Computed values

formula	theory	remark	result
a single F adatom on Ru(10-10)	r²SCAN+rVV10	this method missed its lab check on barriers; the slab's magnetism may be an artefact	hopping barrier along the easiest diffusion direction 0.154 eV; second-lowest directional hopping barrier for surface diffusion 0.579 eV
one Ti adatom on the Cu(110) surface biaxially compressed by 3%	r²SCAN+rVV10	not checked against measurements; the adatom is metastable, as it's lower once it enters or rearranges the surface	hopping barrier along the easiest diffusion direction 0.180 eV; second-lowest directional hopping barrier for surface diffusion 1.423 eV; adatom–surface atom exchange barrier, Eex 0.190 eV
adsorbed Mo monomer on Al(111) stretched biaxially by 1.5%	r²SCAN+rVV10	not checked against measurements; functionals disagree on its spin	hopping barrier along the easiest diffusion direction 0.113 eV
one Al adatom on the Au(111) surface biaxially compressed by 3%	r²SCAN+rVV10	not checked against measurements	hopping barrier along the easiest diffusion direction 0.102 eV; adatom–surface atom exchange barrier, Eex 0.299 eV